Computed values

Formula	Space group	Case	Functional	Remark	Result
La6AsP2Te3	P-1	-	HSE	-	DOS within ~0.4 eV of E_F 0.342 states/eV per atom
HgIn4SeTe2	P2/m	neutral point defect v_Se, calculated in a cell of 32 atoms	HSE	-	DOS within ~0.4 eV of E_F 0.304 states/eV per atom
NiPt3Se8	R-3m	-	vdW-DF3-opt2	-	DOS within ~0.4 eV of E_F 0.257 states/eV per atom
Cr3Ga2Mn	P4mm	point defect Al_Ga (next to 6 Cr, 4 Ga and 4 Mn), 1 in every 8 substituted	GGA-PBEsol	-	DOS within ~0.4 eV of E_F 0.782 states/eV per atom
NbNiSn	P63/mmc	-	r²SCAN+SOC	-	DOS within ~0.4 eV of E_F 0.781 states/eV per atom
AuBa2Pd3Sn4	P-4m2	-	optB88-vdW	-	DOS within ~0.4 eV of E_F 0.536 states/eV per atom
1T-S2Ti	-	-	GFN1-xTB (tight binding)	doubtful: it relaxed to a cell whose proportions differ from the given one's by over 8%	DOS within ~0.4 eV of E_F 1.675 states/eV per atom
AuNi6Zn5	P2/m	neutral point defect v_Zn (next to 2 Au, 8 Ni and 2 Zn), calculated in a cell of 24 atoms	HSE	-	DOS within ~0.4 eV of E_F 0.300 states/eV per atom
Cu3Nb4	Cmmm	point defect Ta_Nb (15-fold site), 1 in every 16 substituted	AM05	-	DOS within ~0.4 eV of E_F 0.895 states/eV per atom
TiIrSi	Pnma	Hf substituting for Ti, 12.5% Hf	GGA-PBEsol	-	DOS within ~0.4 eV of E_F 0.623 states/eV per atom
Ga9Sc2Ti	P4/mmm	neutral point defect Ti_Ga (site 3 of 4), calculated in a cell of 24 atoms	BEEF-vdW	-	DOS within ~0.4 eV of E_F 0.511 states/eV per atom
PdPtGe	I-4m2	-	N12	-	DOS within ~0.4 eV of E_F 0.337 states/eV per atom
layered perovskite O4RuSr2	-	point defect Ca_Ru, 1 in every 5 substituted	LDA	doubtful: the average over energy may be far from the value at the Fermi level itself, and can even change the other way	DOS within ~0.4 eV of E_F 0.457 states/eV per atom
CuPtTe4	P2/m	-	HSE	-	DOS within ~0.4 eV of E_F 0.411 states/eV per atom
B4Co3Fe5	Cm	point defect Mn_Fe (site 4 of 5), 1 in every 15 substituted	HISS	-	DOS within ~0.4 eV of E_F 0.201 states/eV per atom; spin polarization near E_F 13.90 %; M_tot per cell 55.73 Bohr magnetons; largest local spin magnetic moment μ_spin 3.423 Bohr magnetons
Al3Sc2Zn	Pmm2	-	r²SCAN	-	DOS within ~0.4 eV of E_F 0.451 states/eV per atom